Calculated properties

We ran r²SCAN+rVV10 on C₁₀H₁₃O₁₁Pr (P1̄, #2) and found that its elastic modulus c45 is 6.2 GPa, its elastic modulus c46 is -0.3 GPa and its elastic modulus c56 is 0.1 GPa.
When the barium indium neptunium oxide BaInNpO₆ (P3̄1c, #163) is calculated with r2SCAN, the first-neighbor distance r(Np–O) is 2.02 angstrom, the first-neighbor distance r(In–O) is 2.17 angstrom and the first-neighbor distance r(Ba–O) is 2.71 angstrom.